Calculated properties

BLYP run on Rb3KAg2P2 (Pm), neutral K vacancy, 32-atom cell finished: calculated widest gap near the Fermi level = 1.274 eV, calculated gap between filled and empty levels = 0.000 eV
HSEsol+SOC run on orthorhombic potassium niobate, substitutional Na on the K site, substitution level 1/6 finished: calculated widest gap near the Fermi level = 3.385 eV, calculated gap between filled and empty levels = 3.385 eV
DFT-HSE06 run on Pb4SnS3Se2 (Imm2, no. 44), substitutional Bi on the Pb site (site 4 of 4), substitution level 1/12 finished: calculated widest gap near the Fermi level = 0.458 eV, calculated gap between filled and empty levels = 0.000 eV
HSE06+D3 run on TiSn4S2Se8 (P3m1) finished: calculated widest gap near the Fermi level = 0.784 eV, calculated gap between filled and empty levels = 0.784 eV
DFT-HSE06 run on Sc3In2AlN6 (Pm), neutral N vacancy (site 2 of 6), 48-atom cell finished: calculated widest gap near the Fermi level = 1.330 eV, calculated gap between filled and empty levels = 0.000 eV
DFT-HSE06 run on ilmenite CdSnO3 (R-3), Be substituting for Sn, 1 in 8 finished: calculated widest gap near the Fermi level = 1.145 eV, calculated gap between filled and empty levels = 1.031 eV, net spin moment of the cell = 2 μB, largest spin moment on one atom = 0.593 μB; vs measured: undoped CdSnO3 (ilmenite, R-3): band gap 3.07 eV
DFT-r2SCAN run on calcium indate (CaIn2O4) (Cmcm, no. 63), substitutional N on the O site (next to 2 Ca and 3 In), substitution level 1/16 finished: calculated widest gap near the Fermi level = 1.010 eV, calculated gap between filled and empty levels = 1.010 eV; vs measured: undoped CaIn2O4 (Pnma): band gap 3.2 eV (powder, approximate, RuO2-loaded photocatalyst)
PBE0 run on GeSi4O10 (Cm, no. 8) finished: calculated widest gap near the Fermi level = 7.784 eV, calculated gap between filled and empty levels = 7.784 eV